| compound | case | theory | remark | result |
|---|---|---|---|---|
| amorphous phase of In-Ga-Zn-O with 2:1:3 cation stoichiometry | Zn atom (bonded to 4 O; 3.46 Å from the defect) at interstitial H (charge +1; as a hydroxyl; nearest metals Zn at 2.2 Å, Zn at 2.4 Å, Zn at 2.4 Å, Zn at 2.5 Å and Zn at 3.2 Å) | HSE06 on r²SCAN geometries | such values missed their lab check; a learned potential made the glass; includes a lasting rearrangement of the glass | ⁶⁷Zn quadrupolar coupling constant C_Q -14.8 MHz |
| amorphous phase of In-Ga-Zn-O with 10:1:1 cation stoichiometry | Zn atom (bonded to 4 O at 1.94 to 2.03 Å), melt-quench model no. 5, without defects | HSE06 on r²SCAN geometries | such values missed their lab check; a learned potential made the glass | ⁶⁷Zn quadrupolar coupling constant C_Q 19.8 MHz |
| amorphous In-Zn oxide (In:Zn = 5:1) | Zn atom (neighbours O at 1.90, 1.97, 2.10 and 2.16 Å; nearest metal Zn at 2.74 Å; 2.33 Å from the defect) at an O vacancy (charge +2; the missing O was bonded to 2 In and 1 Zn; nearest metals Zn at 2.3 Å, In at 2.5 Å, In at 2.9 Å, Zn at 3.2 Å and In at 3.2 Å) | HSE06 on r²SCAN geometries | such values missed their lab check; a learned potential made the glass | ⁶⁷Zn quadrupolar coupling constant C_Q 40.6 MHz; electric-field-gradient (EFG) asymmetry η 0.78 |
| a-GaZnO (Ga:Zn = 1:5) | Zn atom (bonded to 5 O; to 4 O without the defect; 2.56 Å from the defect) at an O vacancy holding two H (charge +2; as one H on metal and a hydroxyl; the missing O was bonded to 4 Zn; nearest metals Zn at 1.9 Å, Zn at 2.0 Å, Zn at 2.4 Å, Zn at 2.7 Å and Zn at 3.5 Å) | r2SCAN meta-GGA | such values missed their lab check; a learned potential made the glass | ⁶⁷Zn quadrupolar coupling constant C_Q -23.7 MHz; electric-field-gradient (EFG) asymmetry η 0.72 |
| amorphous Ga-Zn oxide (Ga:Zn = 2:1) | Zn atom (bonded to 4 O; 2.77 Å from the defect) at an O vacancy (charge 0; the missing O was bonded to 2 Ga and 2 Zn; nearest metals Ga at 1.6 Å, Ga at 1.8 Å, Zn at 2.5 Å, Zn at 2.6 Å and Zn at 2.8 Å) | LAK on r²SCAN geometries | such values missed their lab check; a learned potential made the glass | ⁶⁷Zn quadrupolar coupling constant C_Q 23.7 MHz |
| a-InZnO (In:Zn = 1:2) | Zn atom (bonded to 4 O; 3.98 Å from the defect) at an O vacancy (charge +2; the missing O was bonded to 4 Zn; nearest metals Zn at 2.0 Å, Zn at 2.1 Å, Zn at 2.3 Å, Zn at 2.5 Å and Zn at 3.5 Å) | r2SCAN meta-GGA | such values missed their lab check; a learned potential made the glass; includes a lasting rearrangement of the glass; the sign means little, as η is near 1 | ⁶⁷Zn quadrupolar coupling constant C_Q 17.3 MHz; electric-field-gradient (EFG) asymmetry η 0.96 |
| a-InZnO (In:Zn = 1:1) | Zn atom (neighbours O at 1.88, 1.90 and 1.91 Å; nearest metal Zn at 2.70 Å; 2.88 Å from the defect) at interstitial H (charge +1; as a hydroxyl; nearest metals Zn at 2.5 Å, Zn at 2.5 Å, In at 2.6 Å, Zn at 2.9 Å and Zn at 2.9 Å) | LAK on r²SCAN geometries | such values missed their lab check; a learned potential made the glass | ⁶⁷Zn quadrupolar coupling constant C_Q 54.8 MHz; electric-field-gradient (EFG) asymmetry η 0.09 |
| amorphous Ga-Zn oxide (Ga:Zn = 1:2) | Zn atom (bonded to 4 O; to 5 O without the defect; 2.21 Å from the defect) at an O vacancy (charge 0; the missing O was bonded to 1 Ga and 3 Zn; nearest metals Ga at 1.4 Å, Zn at 1.6 Å, Zn at 2.2 Å, Zn at 2.3 Å and Zn at 3.2 Å) | LAK on r²SCAN geometries | such values missed their lab check; a learned potential made the glass | ⁶⁷Zn quadrupolar coupling constant C_Q -29.0 MHz |
| a-InZnO (In:Zn = 2:1) | Zn atom (bonded to 4 O; to 5 O without the defect; 3.70 Å from the defect) at an O vacancy (charge 0; the missing O was bonded to 4 In; nearest metals In at 1.4 Å, In at 2.0 Å, In at 2.4 Å, In at 2.8 Å and Zn at 3.7 Å) | r2SCAN meta-GGA | such values missed their lab check; a learned potential made the glass | ⁶⁷Zn quadrupolar coupling constant C_Q 31.9 MHz; electric-field-gradient (EFG) asymmetry η 0.35 |
| amorphous phase of In-Ga-Zn-O with 1:1:2 cation stoichiometry | Zn atom (neighbours O at 1.97, 2.03, 2.03, 2.12 and 2.31 Å; nearest metal Zn at 2.99 Å; 2.79 Å from the defect) at an O vacancy (charge +2; the missing O was bonded to 4 In; nearest metals In at 2.3 Å, In at 2.4 Å, In at 2.4 Å, Zn at 2.8 Å and In at 3.3 Å) | r2SCAN meta-GGA | such values missed their lab check; a learned potential made the glass; includes a lasting rearrangement of the glass | ⁶⁷Zn quadrupolar coupling constant C_Q -15.4 MHz; electric-field-gradient (EFG) asymmetry η 0.71 |
| a-GaZnO (Ga:Zn = 1:1) | Zn atom (bonded to 4 O; 3.55 Å from the defect) at an O vacancy (charge +2; the missing O was bonded to 4 Zn; nearest metals Zn at 1.8 Å, Zn at 2.1 Å, Zn at 2.4 Å, Zn at 2.5 Å and Ga at 3.0 Å) | HSE06 on r²SCAN geometries | such values missed their lab check; a learned potential made the glass | ⁶⁷Zn quadrupolar coupling constant C_Q 22.0 MHz |
| a-InZnO (In:Zn = 1:3) | Zn atom (bonded to 4 O; 3.20 Å from the defect) at an O vacancy (charge 0; the missing O was bonded to 2 In and 1 Zn; nearest metals Zn at 1.2 Å, In at 1.9 Å, In at 2.1 Å, Zn at 3.2 Å and Zn at 3.4 Å) | LAK on r²SCAN geometries | such values missed their lab check; a learned potential made the glass | ⁶⁷Zn quadrupolar coupling constant C_Q -26.1 MHz |
| amorphous InGaZnO4 (cooled at 3 K/ps) | Zn atom (bonded to 4 O at 1.92 to 2.16 Å), defect-free, quenched sample 6 | HSE06 on r²SCAN geometries | such values missed their lab check; a learned potential made the glass | ⁶⁷Zn quadrupolar coupling constant C_Q -28.1 MHz |
| amorphous phase of In-Ga-Zn-O with 1:3:6 cation stoichiometry | Zn atom (bonded to 4 O at 1.91 to 2.50 Å), melt-quench model no. 6, without defects | HSE06 on r²SCAN geometries | such values missed their lab check; a learned potential made the glass | ⁶⁷Zn quadrupolar coupling constant C_Q 37.0 MHz |
| amorphous In-Ga-Zn oxide (In:Ga:Zn = 2:3:1) | Zn atom (bonded to 4 O; to 5 O without the defect; 2.57 Å from the defect) at an O vacancy with one H 3.0 Å away (charge -1; as H on metal; the missing O was bonded to 2 Ga and 1 Zn; the metals nearest to the vacant site are Zn at 1.8 Å, In at 2.0 Å, In at 2.5 Å, Ga at 3.3 Å and Ga at 3.5 Å) | r2SCAN meta-GGA | such values missed their lab check; a learned potential made the glass; metals trap two of the electrons, and in HSE06 such forms are almost never as stable as charge +1; includes a lasting rearrangement of the glass | ⁶⁷Zn quadrupolar coupling constant C_Q 11.0 MHz; electric-field-gradient (EFG) asymmetry η 0.29 |
| amorphous phase of In-Ga-Zn-O with 3:1:2 cation stoichiometry | Zn atom (bonded to 4 O; 2.92 Å from the defect) at interstitial H (charge -1; as H on metal; nearest metals In at 1.8 Å, Zn at 2.0 Å, Ga at 2.7 Å, In at 2.8 Å and Zn at 2.9 Å) | HSE06 on r²SCAN geometries | such values missed their lab check; a learned potential made the glass; usually not the lowest form at this charge; includes a lasting rearrangement of the glass; the sign means little, as η is near 1 | ⁶⁷Zn quadrupolar coupling constant C_Q -22.3 MHz |
| amorphous phase of In-Ga-Zn-O with 5:1:6 cation stoichiometry | Zn atom (bonded to 4 O at 1.92 to 2.03 Å) (the higher in coupling of 2 such), melt-quench model no. 6, without defects | HSE06 on r²SCAN geometries | such values missed their lab check; a learned potential made the glass | ⁶⁷Zn quadrupolar coupling constant C_Q 12.8 MHz |
| amorphous In-Ga-Zn oxide (In:Ga:Zn = 4:1:1) | Zn atom (bonded to 4 O; 2.43 Å from the defect) at interstitial H (charge -1; as a hydroxyl; nearest metals Zn at 2.4 Å, In at 2.6 Å, In at 2.7 Å, In at 3.0 Å and In at 3.3 Å) | HSE06 on r²SCAN geometries | such values missed their lab check; a learned potential made the glass; metals trap two of the electrons, and in HSE06 such forms are almost never as stable as charge +1; includes a lasting rearrangement of the glass | ⁶⁷Zn quadrupolar coupling constant C_Q 24.2 MHz |
| amorphous In-Zn oxide (In:Zn = 1:5) | Zn atom (bonded to 5 O; to 4 O without the defect; 3.86 Å from the defect) at interstitial H (charge -1; as H on metal; nearest metals Zn at 1.7 Å, In at 1.9 Å, In at 2.8 Å, Zn at 2.8 Å and Zn at 2.9 Å) | HSE06 on r²SCAN geometries | such values missed their lab check; a learned potential made the glass; usually not the lowest form at this charge | ⁶⁷Zn quadrupolar coupling constant C_Q -11.3 MHz |